formula, space group, case, method, remark, result
zinc-blende GaAs, "F-43m, no. 216", "Cl substituting for As (Cl_As), in its lowest form at each charge", HSE06, -, isotropic elastic dipole in charge state +2 with the Fermi level at the VBM (positive for lattice expansion) 5.8 eV
C, Fd-3m, "vanadium (V, which isn't a vacancy) on C's site, in its lowest form at each charge", HSE06, -, isotropic elastic dipole in charge state -1 with the Fermi level at the VBM (positive for lattice expansion) 33.1 eV
cubic Ag, "Fm-3m, no. 225", substitutional W (W_Ag), r²SCAN, the same calculation in PBEsol missed its lab check, isotropic elastic dipole (positive for lattice expansion) -0.1 eV
cubic Ta, "Im-3m, no. 229", substitutional Ti (Ti_Ta), PBEsol, this method missed its lab check, isotropic elastic dipole (positive for lattice expansion) -1.5 eV
CsCl-type AlRu, -, Ru antisite on the Al site (Ru_Al), RPBE, not checked against measurements, isotropic elastic dipole (positive for lattice expansion) 2.6 eV
BN, F-43m, "vacancy of N, in its lowest form at each charge", DD-r2SCAN, not checked against measurements, isotropic elastic dipole in charge state +1 with the Fermi level at the VBM (positive for lattice expansion) -2.1 eV
zinc-blende Si0.5Ge0.5, -, "interstitial Na (Na_i), an ordered alloy, in the lowest form on its migration path", HSE06, not checked against measurements, isotropic elastic dipole in charge state +1 with the Fermi level at the VBM (positive for lattice expansion) 8.5 eV
zinc-blende InP, -, "interstitial Ge (Ge_i), in the lowest form on its migration path", PBEsol, the same calculation in r2SCAN missed its lab check, isotropic elastic dipole in charge state +2 with the Fermi level at the VBM (positive for lattice expansion) 10.3 eV